Calculated properties

formula  symmetry  method  remark  result
Rh1 Sn1 Te1  P2_1/c, #14  HSE06 with spin–orbit coupling  -  undoped conductivity over relaxation time (300 K) 0.00011 ×10¹⁸ per Ω m s; undoped conductivity over relaxation time (600 K) 0.054 ×10¹⁸ per Ω m s; undoped conductivity over relaxation time (900 K) 0.62 ×10¹⁸ per Ω m s
S3 Se1 Sn2  Cm, #8  r2SCAN with spin–orbit coupling  The undoped crystal's own electrons and holes change the coefficient by 10 μV/K or more up to 10¹⁸ per cm³ at 900 K, and the second set's often at heavier doping and lower temperature too. Those values hang on the gap, and on giving electrons and holes the same relaxation time. r2SCAN usually makes a gap too narrow. HSE06 gives these bands a gap of 1.79 eV  undoped conductivity over relaxation time (900 K) 0.0048 ×10¹⁸ per Ω m s
Ag2 In2 S5 Zn1  Cm, #8  r2SCAN with spin–orbit coupling  The undoped crystal's own electrons and holes change the coefficient by 10 μV/K or more up to 10¹⁸ per cm³ at 600 K and up to 10¹⁹ at 900 K, and the second set's often at heavier doping and lower temperature too. Those values, of which some even have their sign reversed, hang on the gap, and on giving electrons and holes the same relaxation time. r2SCAN usually makes a gap too narrow. HSE06 gives these bands a gap of 1.25 eV  undoped conductivity over relaxation time (best conducting, 600 K) 0.019 ×10¹⁸ per Ω m s; undoped conductivity over relaxation time (best conducting, 900 K) 0.22 ×10¹⁸ per Ω m s; undoped conductivity over relaxation time (second, 600 K) 0.013 ×10¹⁸ per Ω m s; undoped conductivity over relaxation time (second, 900 K) 0.14 ×10¹⁸ per Ω m s; undoped conductivity over relaxation time (third, 600 K) 0.012 ×10¹⁸ per Ω m s; undoped conductivity over relaxation time (third, 900 K) 0.13 ×10¹⁸ per Ω m s
wurtzite-stannite Cu2CdSiSe4  -  HSE06 with spin–orbit coupling  -  undoped conductivity over relaxation time (900 K) 0.00034 ×10¹⁸ per Ω m s